We ran r²SCAN+U on Cu2 Gd1 O8 Ru1 Sr2 [P4/mmm, #123] and found that its average Bader volume of Sr is 16.4 Å³, its average Bader volume of Gd is 13.6 Å³, its average Bader volume of Cu is 9.3 Å³, its average Bader volume of Ru is 9.4 Å³ and its average Bader volume of O is 12.1 Å³.